Calculations on NF3 adsorbed on dried amorphous SiO2, with strained, exposed Si and 1.4 free OH per nm² (coverage 0.69 per nm², intact) with r2SCAN+rVV10 (remark: one small patch, and a learned potential made the glass; the surface is metastable, as it has a lower form; at best metastable, as a reacted form is lower in r2SCAN+rVV10) yield a shortest nonbonded distance from adsorbate N to surface Si of 3.16 Å and a largest change in F-N bond length on adsorption of -0.005 Å.

Calculations on adsorbed NH3 on the Si0.5Ge0.5(100)-2×1 surface with singly H-terminated dimers (one H per dimer atom) (undissociated, 0.82 molecules/nm²) with r2SCAN+rVV10 (remark: one random arrangement of the alloy) yield a shortest nonbonded distance from adsorbate N to surface Si of 3.31 Å and a largest change in N-H bond length on adsorption of 0.001 Å.

Calculations on Si(100)-(2×1) with one H on each dimer atom and adsorbed NH3 (undissociated, 0.85 molecules/nm²) with r2SCAN+rVV10 yield a shortest nonbonded distance from adsorbate N to surface Si of 3.41 Å and a largest change in N-H bond length on adsorption of 0.001 Å.